| formula | symmetry | system | method | result |
|---|---|---|---|---|
| B2 Ba2 Mg1 S6 | C2/m, monoclinic | neutral B vacancy, 33-atom cell | r2SCANh | theoretical widest gap near the Fermi level 1.828 eV; theoretical gap between filled and empty levels 0.933 eV; net spin moment of the cell 1 μB; largest spin moment on one atom 0.216 μB |
| Ta5RhPt4 | P4/mmm | neutral Pt-on-Rh antisite, 40-atom cell, from the pure elements | r²SCAN | formation energy -0.53 eV |
| O6 Ti1 Zr2(100) surface | P4_2/mnm, tetragonal | 9.5 Å film | LDA | electron affinity 4.92 eV |
| Cd3 Mg2 S5(11-20) surface | R-3m, rhombohedral | 3.8 Å film | GGA-PBEsol | electron affinity 4.11 eV |
| Pb5 S1 Se2 Te2 | Fmm2, orthorhombic | - | HSE | theoretical widest gap near the Fermi level 0.961 eV; theoretical gap between filled and empty levels 0.961 eV |
| Ca2 Ir3 V1(10-10) surface | P6_3/mmc, hexagonal | 4.7 Å film | r²SCAN | work function 2.98 eV |
| Al3 Ru1 Ti2(10-10) surface | P6_3/mmc, hexagonal | 13.2 Å film | HISS+SOC | theoretical band gap 0.00 eV |
| B1 W2 | I4/mcm, tetragonal | Fe on the W site, 25% Fe | PBEsol+DMFT | largest lasting moment of a d shell in the paramagnet 0.641 μB; largest instantaneous moment of a d shell 1.907 μB |